Calculated properties

[PBEsol] CaGa₂Mg₅ (C2/m): volume = 23 Å³ per atom
[r2SCAN] ScZr5Rh6 (Cmmm): energy of formation = -0.9 eV per atom
[SCAN+rVV10] Ca₃Sn₁₀Sr₃ (C2): density of states within about 0.4 eV of the Fermi level = 0.381 states/eV per atom
[rSCAN] 2H-metallic silver, Sb substitutional (Sb_Ag), 5.56% Sb: density of states within about 0.4 eV of the Fermi level = 0.276 states/eV per atom
[HSE06] CoFe₂(110) surface (I4/mmm), 4.0 Å film: calculated band gap = 0.0 eV
[rev-vdW-DF2] RuRh2Ga3 (P-3m1) (remark: doubtful: it includes the strain energy of another functional's geometry): energy of formation = -0.5 eV per atom
[HSEsol] La₃NZn (R3̄c), N-site F (F_N), 1 in 6: density of states within about 0.4 eV of the Fermi level = 0.496 states/eV per atom
[r2SCAN] CuNi5In2 (Amm2): density = 9.506 g/cm³, mean distance to the nearest neighbour = 2.521 Å, lattice constant a = 4.209 Å, lattice constant b = 5.357 Å, lattice constant c = 9.089 Å, mean distance from Cu to its 12 nearest neighbours = 2.622 Å
[HSE06] Mg₉Sr₃Zn₂ (Immm), neutral Mg on the Zn site (Mg_Zn), 42-atom cell: density of states within about 0.4 eV of the Fermi level = 0.491 states/eV per atom
[r²SCAN+rVV10] O₃PdTe (P2₁/m), O-site S (S_O) (3-fold site), 1 in 18: lattice constant a = 3.910 Å, lattice constant b = 6.452 Å, lattice constant c = 6.347 Å, mean distance from the doped site to its 3 nearest neighbours = 2.284 Å, change in volume per atom = 3.350 %
[LDA] Al₂GaNi₄Y (R3̄m): density of states within about 0.2 eV of the Fermi level = 0.436 states/eV per atom
[SOGGA] sodium carbodiimide(100) surface (C2/m), 7.1 Å film: calculated band gap = 2.1 eV